Simulation summary

DFT-r2SCAN gives orthorhombic Mg2ZnGa5 (Cmmm) a bulk modulus B of 60 GPa.